DFT results

* Fr₂MoOCl₅(100) surface (I4mm), 10.9 Å film: GGA-PBEsol ionization energy 5.22 eV
* Hf₆AgSb₂, (101̄0)-oriented film, about 13 Å thick (on the ordered crystal's own axes), with Ti for the outermost Hf: HSEsol density of states within about 0.2 eV of the Fermi level 0.457 states/eV per atom, spin polarisation near the Fermi level -1.98 %, largest spin moment on one atom 1.625 μB
* Pb3Sn2S5 (Immm), neutral H interstitial, 30-atom cell: r²SCAN largest shift of a host atom 0.519 Å
* VIr₈ (I4/mmm): r²SCAN+SOC density of states within about 0.2 eV of the Fermi level 0.818 states/eV per atom
* V₂Sn(110) surface (I4/mmm), 11.4 Å film: SCAN+rVV10 density of states within about 0.2 eV of the Fermi level 1.133 states/eV per atom
* Pd₃Ni, (0001)-oriented film, about 9 Å thick: LDA net magnetic moment 0.44 μB/atom
* Cd₅Zn₃Se₆Te₂ (R3m), Mg atom occupying a Zn lattice site (site 1 of 3), 1 in 9: HISS computed widest gap near the Fermi level 0.940 eV, computed gap between filled and empty levels 0.940 eV
* Y₂NiGe, (010)-oriented film, about 8 Å thick (on the ordered crystal's own axes), with Pt for the outermost Ni: GGA-PBEsol work function 3.51 eV
* Ta₄WC₂N₃ (Cm), neutral Ta vacancy (next to 3 C and 3 N), 30-atom cell, from the pure elements: PET-MAD-S 1.6 (machine-learned potential) formation energy 4.03 eV
* FeIrB (Fdd2): MACE-MPA-0 (machine-learned potential) (remark: without LO-TO splitting) highest zone-center phonon frequency 705 cm-1
* CaMgGe (P4/nmm), P atom occupying a Ge lattice site, 1 in 8: r²SCAN (remark: doubtful) net spin moment of the cell 0.905 μB
* RuIr (Pmma), (001) surface, 9.4 Å film: HISS work function 5.34 eV